First-principles data

Formula, System, Functional, Remark, E_mix (reference: TaS₂ and NbS₂ sheets of the same type) [meV/atom]
TaNb3S8, sheet, PET-OMat-S (machine-learned potential), doubtful: the cell and its end members may not have kept one structure, -3.612